Calculated properties

lanthanum aluminate (space group P2₁/m)
functional: r2SCAN
shear modulus (Hill average): 60.74 GPa
Young's modulus (Hill average): 157.1 GPa
Poisson's ratio (Hill average): 0.293
longitudinal speed of sound in a polycrystal: 6.413 km/s
transverse speed of sound in a polycrystal: 3.468 km/s

HfTa₃C₂ (space group C2/m)
functional: PET-MAD-S 1.6 (machine-learned potential)
shear modulus (Hill average): 118.8 GPa
Young's modulus (Hill average): 301.1 GPa
Poisson's ratio (Hill average): 0.267
longitudinal speed of sound in a polycrystal: 5.088 km/s
transverse speed of sound in a polycrystal: 2.868 km/s
elastic Debye temperature: 391.5 K

Mg₄PbSiO₈ (space group P3m1)
functional: MACE-MPA-0+D3(BJ) (machine-learned potential)
shear modulus (Hill average): 34.52 GPa
Young's modulus (Hill average): 92.97 GPa
elastic constant C11: 134.9 GPa
elastic constant C12: 76.35 GPa
elastic constant C13: 59.26 GPa
elastic constant C33: 282.7 GPa

CdHg2S2Se (space group R3m)
functional: PBEsol
shear modulus (Hill average): 15.31 GPa
Young's modulus (Hill average): 42.14 GPa
elastic constant C11: 79.96 GPa
elastic constant C12: 49.38 GPa
elastic constant C13: 40.76 GPa
elastic constant C33: 90.02 GPa